Computed values

Calculations on C13H21BrMgO (space group P-1) with r2SCAN+rVV10 yield a Bader volume averaged over Mg sites of 6.4 Å3, a Bader volume averaged over H sites of 6.9 Å3, a Bader volume averaged over C sites of 10.2 Å3, a Bader volume averaged over O sites of 13.0 Å3 and a Bader volume averaged over Br sites of 42.0 Å3.

Calculations on Ag6Au2Ga (space group C2/m) with r²SCAN yield a Bader volume averaged over Ag sites of 17.1 Å3, a Bader volume averaged over Au sites of 20.1 Å3 and a Bader volume averaged over Ga sites of 13.5 Å3.

With r²SCAN, we obtain for BaEuAl4O8 (space group P-31m) a Bader volume averaged over Ba sites of 22.9 Å3, a Bader volume averaged over Eu sites of 19.2 Å3, a Bader volume averaged over Al sites of 3.5 Å3 and a Bader volume averaged over O sites of 16.7 Å3.

Calculations on C2CaRu2 (space group I4/mmm) with r²SCAN yield a Bader volume averaged over Ca sites of 13.8 Å3, a Bader volume averaged over Ru sites of 15.7 Å3 and a Bader volume averaged over C sites of 13.0 Å3.

Calculations on Al2AsCuSe2 (space group I-4m2) with r²SCAN yield a Bader volume averaged over Cu sites of 15.2 Å3, a Bader volume averaged over Al sites of 6.9 Å3, a Bader volume averaged over As sites of 37.8 Å3 and a Bader volume averaged over Se sites of 32.7 Å3.

With r2SCAN+U, we obtain for TlNiO3 (space group P21/c) a Bader volume averaged over Tl sites of 14.4 Å3, a Bader volume averaged over Ni sites of 7.5 Å3 and a Bader volume averaged over O sites of 10.6 Å3.

With r²SCAN, we obtain for NiPt (space group P4/nmm) a Bader volume averaged over Ni sites of 10.3 Å3 and a Bader volume averaged over Pt sites of 15.8 Å3.

With r2SCAN+rVV10, we obtain for BrHg3ITe2 (space group C2/m) a Bader volume averaged over Hg sites of 26.3 Å3, a Bader volume averaged over Te sites of 36.5 Å3, a Bader volume averaged over I sites of 44.0 Å3 and a Bader volume averaged over Br sites of 36.1 Å3.

With r²SCAN, we obtain for SnV3S6 (space group P63/mcm) a Bader volume averaged over Sn sites of 24.7 Å3, a Bader volume averaged over V sites of 9.3 Å3 and a Bader volume averaged over S sites of 23.9 Å3.

With r²SCAN, we obtain for La2NiRu (space group P2_1/m) a Bader volume averaged over La sites of 23.7 Å3, a Bader volume averaged over Ni sites of 20.2 Å3 and a Bader volume averaged over Ru sites of 25.0 Å3.

With r²SCAN, we obtain for Ag2Au3Ga2 (space group C2/m) a Bader volume averaged over Ag sites of 17.4 Å3, a Bader volume averaged over Au sites of 20.0 Å3 and a Bader volume averaged over Ga sites of 14.1 Å3.

With r2SCAN+rVV10, we obtain for Cl5CsSrZn (space group C2/c) a Bader volume averaged over Cs sites of 39.1 Å3, a Bader volume averaged over Sr sites of 19.0 Å3, a Bader volume averaged over Zn sites of 12.7 Å3 and a Bader volume averaged over Cl sites of 36.7 Å3.